Calculated properties

crystal	space group	case	expt.	method	remark	result
Hg2Zn5S7	I-4m2	-1% biaxial strain in the (001) plane	-	r2SCAN	-	electron band mass 0.18 mₑ
Fe3Al	Fm-3m	-1% biaxial strain in the (111) plane	-	EAM (force field)	-	average volume per atom 12.4 Å³ per atom
alpha-Sn	Fd-3m	-	C11 69 GPa (gray tin, 300 K), C12 29.3 GPa (gray tin, 300 K), C44 36.2 GPa (semiconducting form); Sn (β (tetragonal), I41/amd): shear modulus 20.6 GPa; Sn (β, I41/amd): Young's modulus 54 GPa	r2SCAN	-	average DOS within approximately ±0.2 eV of the Fermi level 0.030 states/eV per atom; G_Hill 25.33 GPa; polycrystalline Young's modulus (Hill) 63.45 GPa; elastic modulus C11 66.53 GPa; elastic modulus C12 30.79 GPa; elastic modulus C44 32.01 GPa
Ge6S3Se2Te	Cm	biaxial ε∥ = +1.2%, (001) plane	-	HSE06	-	calculated Eg^dir 0.423 eV
SbGa3Se4Te2	Cm	-	-	r2SCAN	-	lattice parameter a 13.48 Å; unit-cell edge length b 3.986 Å; lattice parameter c 12.96 Å; density ρ 5.009 g/cm^3; ⟨dNN⟩ 2.462 Å; conventional unit-cell parameter β 120.8 degrees
Ga5SiTe4	I4/m	-	-	PET-OMat-S (machine-learned potential)	-	average volume per atom 27.3 Å³ per atom
SrPbF6	R-3	-	-	SevenNet-0 (machine-learned potential)	without LO-TO splitting	top zone-centre optical mode 510 cm⁻¹
Na2TiFCl4	P4/mmm	-	-	SevenNet-l3i5 (machine-learned potential)	-	formation energy -1.99 eV atom⁻¹